Q: What does PBE+D3(BJ) give for Bi2Sb2S3Te3 [Cm] (under biaxial strain of -2% in the (010) plane)?
A: The maximum first-shell bond length around antimony is 2.737 Å and the lattice strain Δd/d0 of the (010) planes is 1.291 %.

Task: estimate the PBEsol result for GeBiSbTe4 [C2/m] (under biaxial strain of -1.6% in the (001) plane).
Answer: maximum first-shell bond length around antimony 3.218 Å and lattice strain Δd/d0 of the (001) planes 2.058 %

Q: What does PBE give for In3Ga3As5Sb [Cm] (+0.75% uniaxial strain parallel to [010])?
A: The maximum first-shell bond length around antimony is 2.810 Å and the average lateral strain is -0.189 %.

Q: What does PBE+D3(BJ) give for BiSb3SeTe5 [Cm] (under biaxial strain of -2.4% in the (100) plane)?
A: The maximum first-shell bond length around antimony is 3.193 Å and the lattice strain Δd/d0 of the (100) planes is 2.662 %.

Q: What does r2SCAN+D3(BJ) give for Bi3SbTe6 [Pm] (+1.2% uniaxial strain along [100])?
A: The maximum first-shell bond length around antimony is 3.254 Å and the average lateral strain is -0.402 %.

Q: What does PBE+D3(BJ) give for SbSBr [Pnma] (-2% biaxial strain in the (010) plane)?
A: The maximum first-shell bond length around antimony is 2.944 Å and the lattice strain Δd/d0 of the (010) planes is 1.046 %.

Task: estimate the PBE+D3(BJ) result for BiSb3Te6 [Cm] (under biaxial strain of -1% in the (001) plane).
Answer: maximum first-shell bond length around antimony 3.274 Å and lattice strain Δd/d0 of the (001) planes 1.391 %

Q: What does PBE+D3(BJ) give for BiSbSe3 [Pnma] (-3% uniaxial strain parallel to [010])?
A: The maximum first-shell bond length around antimony is 3.043 Å and the average lateral strain is 0.865 %.

Task: estimate the LDA result for TaSbO5 [Pm] (+0.8% biaxial strain in the (100) plane).
Answer: maximum first-shell bond length around antimony 2.099 Å and lattice strain Δd/d0 of the (100) planes -0.744 %

Q: What does PBEsol give for GaAl2AsSb2 [Imm2] (6 GPa)?
A: The maximum first-shell bond length around antimony is 2.596 Å and the volume change is -8.219 %.